First-principles data

ordered Mg0.25Cd0.25Zn0.5Te (P-4m2) | PBE+D3(BJ) | mean electron mass 0.10 m_e
GeBiSbTe4 (R3m), -1% biaxial strain in the (0001) plane | rev-vdW-DF2 (remark: doubtful: the gap is so narrow that the bands may be inverted) | mean electron mass 0.12 m_e
ordered CuIn0.75Al0.25O2 (P2/m) | DFT-LDA | mean electron mass 0.49 m_e
ordered Ti0.5Zr0.5O2 (R-3m), at p = 20 GPa | r²SCAN (remark: doubtful) | mean electron mass 1.71 m_e
21R-silicon carbide, biaxially strained by +1.6% in the (0001) plane | GFN1-xTB (tight binding) | mean electron mass 0.58 m_e; vs experiment: unstrained SiC (α, P63mc): electron mass = 0.6 m_e (averaged effective mass)
ordered Al0.2Ga0.8P0.2As0.8 (Cm) | rSCAN | mean electron mass 0.07 m_e
MoS2, sheet | GGA-PBE | mean electron mass 0.46 m_e
BaSr2Hf3O9 (P-3m1) | GGA-PBE | mean electron mass 0.49 m_e
Sc2BiSbSe4Te2, freestanding sheet, in-plane εxx = εyy = +1% | GGA-PBEsol | mean electron mass 0.16 m_e
ordered Hf0.5Zr0.25Ti0.25O2 (Pmm2) | DFT-LDA (remark: doubtful) | mean electron mass 2.04 m_e
InYAlN3 (P21) | GGA-PBEsol | mean electron mass 0.37 m_e
ordered Na2S0.5Se0.5 (P4/mmm), biaxially strained by +2% in the (001) plane | r2SCAN+D3(BJ) | mean electron mass 0.29 m_e